Calculated properties

hexagonal Ti4AlC3 (space group P63/mmc)
functional: PBEsol
formation energy: -0.85 eV per atom

rhombohedral Ge8Te7S (space group R3m)
functional: r2SCAN+rVV10
shear modulus: 27 GPa
Young's modulus: 65 GPa

trigonal Y4ZrSi3 (space group P-31m)
functional: r2SCAN
magnetic moment: 0.02 μB per atom

ThBi (space group Pm-3m)
functional: r2SCAN+rVV10
magnetic moment: 0.36 μB per atom